RhNiAl2 (P4/mmm), -3.6% biaxial strain in the (001) plane / DFT (PBEsol) / min. optical phonon freq. at Γ (imag. as negative) 152.6 1/cm
2H-CuAlO2 (P63/mmc), -2.4% biaxial strain in the (0001) plane / rigid-ion Morse (force field) / min. optical phonon freq. at Γ (imag. as negative) -89.54 1/cm
wurtzite GaP (P63mc), +4.5% biaxial strain in the (11-20) plane, other dimensions held / GFN1-xTB (tight binding) / min. optical phonon freq. at Γ (imag. as negative) 75.84 1/cm
CaH2 (Fm-3m, #225), at p = 1.5 GPa / DFT (PBEsol) / min. optical phonon freq. at Γ (imag. as negative) 727.9 1/cm
ordered Ta0.25Nb0.75N (Pmm2, #25), (001) biaxial strain, ε_∥ = +4.5%, ε_⊥ = 0 / DFT (PBEsol) / min. optical phonon freq. at Γ (imag. as negative) 149.4 1/cm
t-HfO2 / DFT (PBEsol) / min. optical phonon freq. at Γ (imag. as negative) 92.94 1/cm
HgZn5S5Te (P3m1) / MACE-MPA-0 (machine-learned potential) / min. optical phonon freq. at Γ (imag. as negative) 18.36 1/cm
CsPbBr2I (P4/mmm, #123), (100) biaxial strain, ε_∥ = +1.6%, ε_⊥ = 0 / PET-OMat-S (machine-learned potential) / min. optical phonon freq. at Γ (imag. as negative) -27.63 1/cm
TlBiSe2 (R-3m, #166), under biaxial strain of -1% in the (0001) plane / DFT (PBEsol) / min. optical phonon freq. at Γ (imag. as negative) 46.34 1/cm
CuCoNi2Al4 (Pmmm) / PET-OMat-S (machine-learned potential) / min. optical phonon freq. at Γ (imag. as negative) 108.7 1/cm
Cd2SeTe (P-4m2), -2.4% biaxial strain in the (001) plane, other dimensions held / PET-OMAD-S+D3(BJ) (machine-learned potential) / min. optical phonon freq. at Γ (imag. as negative) 12.58 1/cm
ordered Ta0.5Nb0.5P (Imm2, #44), under biaxial strain of +2.4% in the (010) plane / DFT (PBE) / min. optical phonon freq. at Γ (imag. as negative) 149.7 1/cm